Calculated properties

VNiLa₂O₆ (space group No. 148); r2SCAN+rVV10 (remark: doubtful: the run may have ended in a false, metastable or unconverged electronic or spin state); density of states within about 0.2 eV of the Fermi level 0.468 states/eV per atom; spin polarisation near the Fermi level -100 %
ScSiTe₃ (space group No. 162); SCAN+rVV10; computed band gap 0.81 eV